First-principles data

1. InN6Sc5 in P2/m: PET-OMAD-S (machine-learned potential) ΔH_f -1.7 eV atom⁻¹
2. ordered Sn0.5Si0.5O2 in I4_1md: LDA ΔH_f -2.5 eV atom⁻¹
3. CdZnO2 in P-4m2: LDA ΔH_f -1.3 eV atom⁻¹
4. FNiO3V in P2_1/m: PBE+U ΔH_f -2.1 eV atom⁻¹
5. Ag4In in Ccce: PW91 (remark: doubtful: it includes the strain energy of another functional's geometry) ΔH_f 0.1 eV atom⁻¹
6. Ni3Pd2Pt3Si4 in Pm: PBEsol (remark: doubtful: it includes the strain energy of another functional's geometry) ΔH_f -0.6 eV atom⁻¹
7. GaInO3 in R-3c: revPBE (remark: doubtful: it includes the strain energy of another functional's geometry) ΔH_f -1.4 eV atom⁻¹
8. FeN6Sc5 in P-3m1: PBEsol ΔH_f -1.7 eV atom⁻¹
9. Li2MgSn in P4/mmm: PBE+D3(BJ) ΔH_f -0.3 eV atom⁻¹
10. AsGa2In2P3 in Cm: PBEsol ΔH_f -0.3 eV atom⁻¹
11. GaAlAsSb in Pmm2: PET-MAD-S 1.6 (machine-learned potential) ΔH_f -0.4 eV atom⁻¹
12. KLaZrBiO6 in F-43m: MACE-MPA-0 (machine-learned potential) ΔH_f -2.4 eV atom⁻¹
13. CdBe4Se5 in I-4m2: PBE ΔH_f -0.7 eV atom⁻¹
14. Hf2N5Nb2Zr in R-3m: MACE-MPA-0 (machine-learned potential) ΔH_f -1.5 eV atom⁻¹
15. B2Fe2Zn in Cmmm: r2SCAN (remark: doubtful: it includes the strain energy of another functional's geometry) ΔH_f -0.1 eV atom⁻¹
16. CaZrPd2Pb in Cmmm: PBE (remark: doubtful: it includes the strain energy of another functional's geometry) ΔH_f -0.6 eV atom⁻¹
17. O3SnSr in Imma: SevenNet-l3i5 (machine-learned potential) ΔH_f -2.2 eV atom⁻¹
18. Ta4SSe7 in P3m1: PBEsol (remark: doubtful: it includes the strain energy of another functional's geometry) ΔH_f -0.9 eV atom⁻¹
19. C54 Al2Ru: PBEsol ΔH_f -0.7 eV atom⁻¹
20. 6H-SZn, started as P63mc: r²SCAN+D4 ΔH_f -1.0 eV atom⁻¹; vs experimental value: SZn (phase not stated): formation enthalpy -206 kJ/mol (298 K)
21. Hf3NbO8 in Pmm2: SevenNet-l3i5 (machine-learned potential) ΔH_f -3.2 eV atom⁻¹
22. W2CoNi in Pmmm: SevenNet-l3i5 (machine-learned potential) ΔH_f 0.0 eV atom⁻¹
23. GaN3ScY in P3m1: PBEsol ΔH_f -1.3 eV atom⁻¹
24. CuSi2Zr in P4/nmm: r2SCAN (remark: doubtful: it includes the strain energy of another functional's geometry) ΔH_f -0.5 eV atom⁻¹